According to PET-OMat-S (machine-learned potential), Co4LaCaAs4(101) surface (space group P4/mmm) (11.1 Å thick film) has a γ_surf of 0.90 J m⁻².